1. scandium hafnium sulfide (Sc₂HfS₄) (Cmmm): r²SCAN+SOC average DOS within approximately ±0.4 eV of the Fermi level 0.421 states/eV per atom
2. La-Rh-Cu-Sn compound La₂Rh₄CuSn₃ (P-4m2), neutral Snᵢ center, 30-atom supercell, referenced to the pure elements: SevenNet-l3i5 (machine-learned potential) (remark: doubtful: it relaxed to a cell whose proportions differ from the given one's by over 8%) ΔEf 0.86 eV
3. Zr2PdAl2 (P4/mbm): DFT-r2SCAN formation energy -0.68 eV per atom
4. Au-Cu-Zn compound Au₃Cu₂Zn₃ (P-62m): PET-OMat-S (machine-learned potential) bulk modulus 110 GPa
5. francium potassium hydride (FrK₂H₃) (P-3m1), (11-20) face, 6.2 Å thick film: mTASK (remark: doubtful) calculated bandgap 3.62 eV
6. Zr₁₀Ta₂AsN₁₁ (P1): DFT (LDA) average DOS within approximately ±0.4 eV of the Fermi level 0.339 states/eV per atom
7. Mg-Ru-In compound Mg₂RuIn (P6₃/mmc): DFT-HSE06 average DOS within approximately ±0.2 eV of the Fermi level 0.427 states/eV per atom
8. Zr-In compound Zr₅In (P-62m), Cd(In) center, 1 in every 6 substituted: DFT-PBEsol average DOS within approximately ±0.4 eV of the Fermi level 1.031 states/eV per atom
9. Ta-Co-Al compound TaCo₆Al₅ (Cmmm), (010) face, 6.1 Å thick film: DFT-HSE06 (remark: doubtful) work function 4.77 eV
10. Ti-Ru-Ga compound Ti₂Ru₃Ga (P-3m1), (10-10) face, 7.4 Å thick film: MACE-MPA-0 (machine-learned potential) γ_surf 2.57 J/m^2
11. Mg₃H₄Si₂O₉ (P31m): HSE12 calculated bandgap 6.85 eV
12. rubidium indium iodide (RbIn₄I₅), film, in (100) orientation,, slab thickness ca. 11 Å, Miller indices {310} in the underlying cubic lattice, Au substitution at the outermost In positions: DFT-PBEsol electron affinity 3.32 eV
13. Ga₄P₃Sb (P1), Sn(Sb) center, 1 in every 4 substituted: DFT-HSE06 substitutional energy 1.11 eV
14. Ni-In compound Ni₃In (Pm-3m), Bi(In) center, 1 in every 8 substituted: TASK average DOS within approximately ±0.4 eV of the Fermi level 0.775 states/eV per atom, spin polarization around the Fermi energy -54.40 %, total magnetic moment per cell 6.048 μ_B, highest spin moment of any atom 0.329 μ_B
15. Cs2OsO2F4 (C2/m), neutral O vacancy, 36-atom cell: DFT-r2SCAN total magnetic moment per cell 2 μ_B
16. calcium lanthanum telluride (CaLa₂Te₃) (P-3m1): DFT-PBEsol (remark: without LO-TO splitting) highest Γ-point phonon frequency 170 cm-1